Computed values

PET-OMat-S (machine-learned potential) gives ThNBr (space group P4/nmm) (-1.5% biaxial strain in the (001) plane, other dimensions held) (remark: doubtful: it relaxed to a cell whose proportions differ from the given one's by over 8%; without LO-TO splitting) an ω_max(Γ) of 594 cm-1.
r²SCAN gives trigonal RbScGeBr6 (space group P312, #149) (remark: without LO-TO splitting) an ω_max(Γ) of 252 cm-1.
HSE predicts that tetragonal Mg2ZrIn (space group P4/mmm, #123) (remark: without LO-TO splitting) has an ω_max(Γ) of 228 cm-1.
r²SCAN gives rhombohedral CaCu2Sn (space group R-3m, #166) (remark: without LO-TO splitting) an ω_max(Γ) of 207 cm-1.
r²SCAN gives cubic cesium sulfide (space group Fm-3m, #225) (remark: without LO-TO splitting) an ω_max(Γ) of 133 cm-1.
GGA-PBEsol gives cubic LiRh2In (space group Fm-3m, #225) (remark: without LO-TO splitting) an ω_max(Γ) of 389 cm-1.
GGA-PBEsol predicts that orthorhombic PdSiGe (space group Pmn21, #31) (remark: without LO-TO splitting) has an ω_max(Γ) of 380 cm-1.
PET-MAD-S 1.6 (machine-learned potential) gives rhombohedral Ga4Al3NP6 (space group R3m, #160) (remark: without LO-TO splitting) an ω_max(Γ) of 616 cm-1.
HSE gives monoclinic Mg3ZnSeTe3 (space group Cm, #8) ((100) in-plane biaxial strain of -1.5%) (remark: without LO-TO splitting) an ω_max(Γ) of 294 cm-1.
PET-MAD-S 1.6 (machine-learned potential) predicts that cubic BaLa2Se4 (space group Fd-3m, #227) (remark: without LO-TO splitting) has an ω_max(Γ) of 171 cm-1.
rVV10 gives triclinic SnPb2O4 (space group P1, #1) ((001) in-plane biaxial strain of +4.5%) (remark: without LO-TO splitting) an ω_max(Γ) of 570 cm-1.
GAM predicts that BaTa2O6 (space group P4/mmm) (remark: without LO-TO splitting) has an ω_max(Γ) of 836 cm-1.
r²SCAN predicts that cubic CoV (space group Pm-3m, #221) (remark: without LO-TO splitting) has an ω_max(Γ) of 236 cm-1.
rVV10 predicts that rhombohedral Zn2SiGeSe6 (space group R3, #146) (remark: without LO-TO splitting) has an ω_max(Γ) of 319 cm-1.
GGA-PBEsol gives SrZnGeS4 (space group I-4) (remark: without LO-TO splitting) an ω_max(Γ) of 390 cm-1.
PET-MAD-S 1.6 (machine-learned potential) predicts that tetragonal potassium tetrafluorogallate (space group P4/mmm, #123) (remark: without LO-TO splitting) has an ω_max(Γ) of 585 cm-1.